Task: estimate the r²SCAN+rVV10 with HSE06 band edges result for the BaMgF$_4$(010)/CaPtO$_3$(110) interface.
Answer: valence offset (film less substrate) -4.23 eV and conduction offset (film less substrate) 2.13 eV

Task: estimate the r²SCAN+rVV10 result for Pca21 CoAsS(010) on Cm InGa3N4(010) [wurtzite (11-20)].
Answer: work of separation 2.09 J/m², shortest distance across 2.08 Å and interface dipole 0.31 eV

Task: estimate the r²SCAN+rVV10 with HSE06 band edges result for the AgAlTe$_2$(101)/GeSb$_2$Te$_4$(0001) interface.
Answer: valence offset (film less substrate) -0.51 eV

Q: What does r²SCAN with HSE06 band edges give for crystalline W3AlC4 on amorphous HfSiO4 with 2 O/nm² between them (remark: a learned potential made the glass; doubtful)?
A: The hole barrier is 3.861 eV.

Q: What does r²SCAN+rVV10 give for a ZnTe(111)B/Bi$_4$Te$_3$(10$\bar{1}$4) stack?
A: The work of separation is 0.57 J/m², the shortest distance across is 2.66 Å and the interface dipole is 1.10 eV.

Q: What does HSE06 + SOC give for In0.375Al0.625P/Al0.125Ga0.875As on GaAs(001)?
A: The electron barrier from the first layer into the second is 0.034 eV, the hole barrier from the first layer into the second is -0.736 eV, the calculated first layer's gap is 2.141 eV and the calculated second layer's gap is 1.439 eV.

Q: What does a dielectric-dependent hybrid + SOC give for the β-Ga$_2$O$_3$–β-AlGaO$_3$ heterointerface on a ($\bar{2}$01) β-Ga$_2$O$_3$ substrate (remark: this method failed a lab check: barrier for holes)?
A: The hole barrier from the first layer into the second is 0.154 eV.

Task: estimate the r²SCAN+rVV10 result for the BiSe$_2$O$_5$(OH) homobilayer.
Answer: work of separation 0.319 J/m², shear stiffness 35.0 GPa/nm and gap between the layers' outermost nuclei 1.930 Å

Q: What does r²SCAN+rVV10 give for the Sr(111)/GeO$_2$(0001) (quartz structure) interface?
A: The spacing is -1.80 Å.

Task: estimate the DFT (r2SCAN) result for the amorphous ZrO$_2$/TiSi$_3$ interface (remark: a learned potential made the glass; this method failed a lab check: effective work function on HfO₂).
Answer: effective work function 4.024 eV

Q: What does hybrid DFT (HSE06) give for the AlInP$_2$(100) [zincblende (110)]/CdGeAs$_2$(110) interface, coincidence cell 2 (remark: this method missed its lab check)?
A: The valence offset (film less substrate) is -0.68 eV and the conduction offset (film less substrate) is 1.05 eV.

Task: estimate the r²SCAN+rVV10 result for a PtCoO$_2$(01$\bar{1}$2)/AuBr(001) stack.
Answer: shortest distance across 2.71 Å and interface dipole 0.38 eV

Task: estimate the r²SCAN+rVV10 with dielectric-dependent hybrid r²SCAN band edges result for the AlAs(111)A/InP(111)B interface, coincidence cell 3 (remark: not checked against measurements).
Answer: valence offset (film less substrate) -0.26 eV and conduction offset (film less substrate) 0.45 eV

Task: estimate the HSE06 + SOC result for the Al$_{0.3125}$In$_{0.6875}$P–Al$_{0.0625}$In$_{0.9375}$P heterointerface on a (110) InP substrate.
Answer: electron barrier from the first layer into the second -0.215 eV, hole barrier from the first layer into the second -0.030 eV, calculated first layer's gap 1.712 eV and calculated second layer's gap 1.468 eV

Task: estimate the r²SCAN+rVV10 result for a RbSmO$_2$(10$\bar{1}$4)/InGaSb$_2$(100) [zincblende (110)] stack.
Answer: work of separation 0.50 J/m², shortest distance across 2.11 Å and interface dipole -1.97 eV

Q: What does r²SCAN+rVV10 with HSE06 band edges give for the Ti$_2$AlN(0001)/LaOS(111) contact (remark: this method failed a lab check: a barrier's change between two metals on one substrate)?
A: The electron barrier is 2.42 eV and the hole barrier is 0.10 eV.

Q: What does r²SCAN with HSE06 band edges give for ScNi$_2$ on a F-terminated diamond(001) substrate (remark: this method failed its lab check)?
A: The electron barrier is 0.34 eV and the hole barrier is 4.96 eV.

Task: estimate the r²SCAN+rVV10 result for a Mo$_3$B$_2$(201)/cubic SrZrO$_3$(110) stack (remark: this method failed a lab check: work of separation).
Answer: work of separation 2.17 J/m²

Task: estimate the DFT (r2SCAN) result for Si→B substitution at the TiC(111)∥4H-SiC(000$\bar{1}$) interface (2D concentration of 0.76×10¹⁴ atoms per cm²) (remark: the reference site may not be converged; an idealized interface; this method failed its lab check on Si and Ge).
Answer: segregation energy (from the interior of 4H-SiC) -0.90 eV

Task: estimate the DFT (r2SCAN) result for the amorphous SiO$_2$/BiHf interface (remark: a learned potential made the glass).
Answer: effective work function 4.160 eV, work function of the parted electrode 4.262 eV and unrelaxed work of separation 0.121 J/m²

Q: What does r²SCAN+rVV10 with HSE06 band edges give for P-4m2 CdZnTe2(100) [zincblende (110)] on Fm-3m K2O(110)?
A: The valence offset (film less substrate) is 1.03 eV and the conduction offset (film less substrate) is -0.66 eV.

Q: What does r²SCAN with hybrid band edges give for amorphous Y$_{0.9}$Mg$_{0.1}$O$_{1.45}$/4H-SiC (remark: a learned potential made the glass; this method failed a lab check: barrier for electrons)?
A: The electron barrier is -0.118 eV.

Task: estimate the r²SCAN+rVV10 with HSE06 band edges result for 1L-WSTe/1L-MoTeS (remark: unreliable, as it has next to no gap; this method failed a lab check: barrier for holes).
Answer: hole barrier from the lower sheet into the upper -1.151 eV

Q: What does HSE06 with r²SCAN's spin-orbit shift give for 1L-In2Se3-tet/1L-SiH?
A: The calculated lower sheet's gap is 2.907 eV and the calculated upper sheet's gap is 1.504 eV.

Task: estimate the HSE06 + SOC result for the Al$_{0.5625}$Ga$_{0.4375}$As$_{0.0625}$Sb$_{0.9375}$–Ga$_{0.6875}$Al$_{0.3125}$Sb heterointerface on a (001) AlAs$_{0.0625}$Sb$_{0.9375}$ substrate.
Answer: electron barrier from the first layer into the second -0.163 eV, hole barrier from the first layer into the second -0.131 eV, calculated first layer's gap 1.243 eV and calculated second layer's gap 0.949 eV

Q: What does r²SCAN+rVV10 give for the BAs(110)/BeS(110) interface (remark: this method missed its lab check)?
A: The conduction offset (film less substrate) is 0.12 eV.

Q: What does r²SCAN+rVV10 give for the Pb(001)/LiF(110) (rock salt type) interface (remark: this method failed a lab check: a work of adhesion's change between two substrates)?
A: The work of separation is 0.28 J/m², the work of adhesion (at most twice the metal's surface energy) is 0.28 J/m² and the contact angle is 113 degrees.

Q: What does a dielectric-dependent hybrid + SOC give for the KNbO$_3$–Y$_{0.5}$Bi$_{0.5}$Sc$_{0.75}$Lu$_{0.25}$O$_3$ heterointerface on a (001) SrTiO$_3$ substrate?
A: The hole barrier from the first layer into the second is -1.146 eV, the calculated first layer's gap is 2.983 eV and the calculated second layer's gap is 4.165 eV.

Task: estimate the DFT (r2SCAN) result for ZrOs on an AlN(0001) substrate.
Answer: interface energy 2.34 J/m²

Q: What does r²SCAN+rVV10 give for R-3m HgIn(11-20) on Fm-3m SrSe(100)?
A: The shortest distance across is 2.90 Å and the interface dipole is 1.18 eV.

Task: estimate the r²SCAN+rVV10 with HSE06 band edges result for the Ta$_2$Se(001)/YN(100) contact (remark: this method failed a lab check: a barrier's change between two metals on one substrate).
Answer: electron barrier 0.57 eV and hole barrier 0.50 eV

Task: estimate the r²SCAN+rVV10 with HSE06 band edges result for P63mc ZnS(10-10) [4H polytype] on Pm-3m KTaO3(100).
Answer: valence offset (film less substrate) 0.59 eV and conduction offset (film less substrate) 0.60 eV